Task: estimate the GGA-PBEsol result for rhombohedral HgO3Pb (R-3c).
Answer: theoretical density 10.76 g cm⁻³ and N(E_F) 0.08 per eV per atom